Simulation summary

Within transition-state theory on rev-vdW-DF2//r²SCAN+rVV10, the reaction O-GaMe2* + H2O → O-GaMe(OH)* + CH4 (co-reactant's ligand exchange; following O-H* + GaMe3 → O-GaMe2* + CH4; the grafted Ga is bonded to one O and one OH of the surface) on OH-terminated α-cristobalite SiO2(101), 4.9 single SiOH/nm² (cell cross-section 1.63 nm² parallel to the surface) (remark: r2SCAN+rVV10 missed its lab check on barriers) is found to have a log10 of the rate constant of crossing the barrier in s⁻¹ (from the adsorbed state, 300 °C) of 2.7 and a log10 of the rate constant of crossing the barrier in s⁻¹ (from the adsorbed state, 400 °C) of 4.0.
Within transition-state theory on rev-vdW-DF2//r²SCAN+rVV10, the reaction Si2H6(g) + H* → SiH3* + SiH4(g) (exchange with a surface group; the molecule's Si atom gives one of its own H atoms to the leaving group, and takes the surface's) at a surface Si atom on H-covered Si0.5Ge0.5(001)-2×1, strained to the lattice of Si (−2.0%) (2.36 nm² cell) (remark: not checked against measurements; one random arrangement of the alloy) is found to have a log10 of the rate constant of crossing the barrier in s⁻¹ (from the adsorbed state, 800 °C) of 4.6.
The etch step *NH + HBr(g) → Br (on 1 Si) + *NH-H (HBr splitting its H-Br bond; once the site has reacted with 1 HBr) on pristine β-Si3N4(0001) (computational cell spanning 1.50 nm² in the surface plane) was studied in transition-state theory on r²SCAN+rVV10 (remark: not checked against measurements; the surface is metastable, as it has a lower form), where its log10 of the rate constant of crossing the barrier in s⁻¹ (from the adsorbed state, 25 °C) equals 11.4 and its log10 of the rate constant of crossing the barrier in s⁻¹ (from the adsorbed state, 250 °C) equals 12.1.
The reaction Sn (adatom) + Si (top layer) → Sn (top layer) + Si (adatom) (an adatom's exchange into the top layer) on clean Si(001)-(2×1) surface (cell cross-section 2.36 nm² parallel to the surface) was studied in transition-state theory on r²SCAN+rVV10 (remark: not checked against measurements; a bare dimer is flat rather than buckled in some state; a structure isn't fully relaxed; its electronic state is in doubt), where its log10 of the rate constant of crossing the barrier in s⁻¹ (400 °C) equals 3.9, its log10 of the rate constant of crossing the barrier in s⁻¹ (600 °C) equals 6.0, its log10 of the rate constant of crossing the barrier in s⁻¹ (800 °C) equals 7.3 and its log10 of the rate constant of crossing the barrier in s⁻¹ (1000 °C) equals 8.2.
Within transition-state theory on HSE06-D3(BJ)//r²SCAN+rVV10 with a CCSD(T) cluster correction, the etch step (*Ge)3GeH + HF(g) + NH3(g) → (*Ge)3GeF + H2(g) + NH3(g) (HF replacing H, with NH3 as the proton's relay) on Ge(111) with a monolayer of H (one on each outermost Ge atom) (computational cell spanning 1.25 nm² in the surface plane) (remark: r2SCAN+rVV10 missed its lab check on barriers) is found to have a log10 of the rate constant of crossing the barrier in s⁻¹ (from the adsorbed state, 25 °C) of -14.8, a log10 of the rate constant of crossing the barrier in s⁻¹ (from the adsorbed state, 250 °C) of -3.5 and a log10 of the rate constant of crossing the barrier in s⁻¹ (from the adsorbed state, 600 °C) of 2.5.
The reaction Sb (second layer) + Si (top layer) → Sb (top layer) + Si (second layer) (direct exchange between the top two layers; the two bonded atoms swap places directly, with no adatom or vacancy to help) on clean Si(001)-(2×1) surface (cell cross-section 2.36 nm² parallel to the surface) was studied in transition-state theory on r²SCAN+rVV10 (remark: not checked against measurements; a bare dimer is flat rather than buckled in some state; its electronic state is in doubt), where its log10 of the rate constant of crossing the barrier in s⁻¹ (400 °C) equals 7.2, its log10 of the rate constant of crossing the barrier in s⁻¹ (600 °C) equals 8.6, its log10 of the rate constant of crossing the barrier in s⁻¹ (800 °C) equals 9.5 and its log10 of the rate constant of crossing the barrier in s⁻¹ (1000 °C) equals 10.1.
The reaction SiHCl3(g) → SiCl3* + H* (dissociative adsorption) at neighbouring atoms of two dimers in one row (bare Si and bare Si) on clean Si(001)-2×1 (2.36 nm² cell) was studied in transition-state theory on HSE06-D3(BJ)//r²SCAN+rVV10 (remark: r2SCAN+rVV10 missed its lab check on barriers; the path was followed in a higher electronic state), where its log10 of the rate constant of crossing the barrier in s⁻¹ (from the adsorbed state, 800 °C) equals 11.4 and its log10 of the rate constant of crossing the barrier in s⁻¹ (from the adsorbed state, 1000 °C) equals 11.5.
Within transition-state theory on HSE06-D3(BJ)//r²SCAN+rVV10, the reaction C (adatom) + Si (top layer) → C (top layer) + Si (adatom) (an adatom's exchange into the top layer) on biaxially strained (+1.5%) clean Si(001)-(2×1) (cell cross-section 2.44 nm² parallel to the surface) (remark: not checked against measurements; a bare dimer is flat rather than buckled in some state; on this stretched face a flat dimer may be lower) is found to have a log10 of the rate constant of crossing the barrier in s⁻¹ (from the start of the path, 400 °C) of 6.3, a log10 of the rate constant of crossing the barrier in s⁻¹ (from the start of the path, 600 °C) of 7.9, a log10 of the rate constant of crossing the barrier in s⁻¹ (from the start of the path, 800 °C) of 8.9 and a log10 of the rate constant of crossing the barrier in s⁻¹ (from the start of the path, 1000 °C) of 9.5.
The reaction Cl* + H* → HCl(g) (recombinative desorption) at neighbouring atoms of two dimers in one row (Si-Cl and Si-H) on otherwise clean Si0.75Ge0.25(001)-(2×1) strained to the Si lattice constant (−1.0%) (cell cross-section 2.36 nm² parallel to the surface) was studied in transition-state theory on HSE06-D3(BJ)//r²SCAN+rVV10 (remark: r2SCAN+rVV10 missed its lab check on barriers; one random arrangement of the alloy; the products lie above the transition state; the saddle may be that of another motion), where its log10 of the rate constant of crossing the barrier in s⁻¹ (400 °C) equals -2.1, its log10 of the rate constant of crossing the barrier in s⁻¹ (600 °C) equals 1.7, its log10 of the rate constant of crossing the barrier in s⁻¹ (800 °C) equals 4.1 and its log10 of the rate constant of crossing the barrier in s⁻¹ (1000 °C) equals 5.8.
The reaction NH2* → NH* + H* (decomposition of an adsorbed fragment; the group's H moves to a surface N atom that is three or more bonds from its site, and its N atom bonds to a surface Al atom that is two bonds from its site) at two bonded surface atoms (Al-NH2 and N-H) on otherwise clean AlN(11-20) (calculated in a cell of 1.07 square nanometers) was studied in transition-state theory on r²SCAN+rVV10 (remark: this method missed its lab check on barriers), where its log10 of the rate constant of crossing the barrier in s⁻¹ (1100 °C) equals 6.3, its log10 of the rate constant of crossing the barrier in s⁻¹ (1350 °C) equals 7.3 and its log10 of the rate constant of crossing the barrier in s⁻¹ (1600 °C) equals 8.0.